First-principles data

Sr$_2$CuUS$_5$ in Cmc2$_1$; HSE06 hybrid DFT; calculated band gap E$_g$: 1.03 eV
SrRu2O8 in R-3; HSE06 hybrid DFT; calculated band gap E$_g$: 1.38 eV
Nb2Ni9Au in P4/mmm; r2SCAN meta-GGA; calculated band gap E$_g$: 0.00 eV
Rb$_2$KZrOF$_5$ in I4mm; r2SCAN meta-GGA; calculated band gap E$_g$: 5.32 eV
LaSnSe in P4/nmm; HSE06 hybrid DFT; calculated band gap E$_g$: 0.00 eV
C$_{11}$H$_{11}$NO$_4$S in P-1; HSE06 hybrid DFT; calculated band gap E$_g$: 3.27 eV
MoCr$_2$Ga in Ama2; HSE06 hybrid DFT; calculated band gap E$_g$: 0.00 eV
ZnMnN in Cm; HSE06 hybrid DFT; calculated band gap E$_g$: 0.00 eV
C3H6N2O in I41/a; HSE06 hybrid DFT; calculated band gap E$_g$: 6.56 eV
Na$_3$PbF$_6$ in R3; HSE06 hybrid DFT; calculated band gap E$_g$: 1.28 eV
Na$_2$V(CO$_3$)(PO$_4$) in P2$_1$; r2SCAN+U; calculated band gap E$_g$: 1.64 eV
Y4BS3 in Cmmm; r2SCAN meta-GGA; calculated band gap E$_g$: 0.00 eV